Calculated properties

LAK ΔSCF on r²SCAN geometries predicts that a Hf atom (bonded to 5 O at 1.94 to 2.27 Å and 1 F at 2.20 Å; bonded to the added F; 3.0 Å into the monoclinic HfO2(010) from the electrode's outer plane) at F on O's site (2.0 Å into the monoclinic HfO2(010) from the electrode's outer plane) in a stack of monoclinic HfO2(010) between TiN(001) electrodes with 3.7 more O per nm² (remark: atoms' shifts narrowly missed their lab check; one small model of the interface; a final state screened by an electron from the metal, up to 1 eV under the poorly screened one; the oxide's binding energies are probably too high) has a Hf 4f binding energy relative to gas-phase HfF$_4$ (solid referenced to the Fermi level, gas to the vacuum level) of -8.23 eV.